DFT results

scheelite-type silver perrhenate by HSE06 -> theoretical band-gap energy 3.42 eV
Mg2PdZnGe2 (P-4m2) by r2SCAN -> mean atomic volume 17.5 Å3/atom